Computed values

optB88-vdW run on tetragonal ordered Ta4Al0.5Ga0.5Ge in #89 finished: electronic density of states near the Fermi level (within about 0.4 eV) = 0.605 states/eV per atom
rev-vdW-DF2 run on rhombohedral KReCl6 in #148 finished: net spin moment = 0.25 Bohr magnetons per atom
PBEsol run on SnPb4Se2Te3 in R3m finished: formation enthalpy = -0.42 eV atom⁻¹
DD-RSH-CAM run on bcc TeF6 finished: calculated bandgap energy = 13.34 eV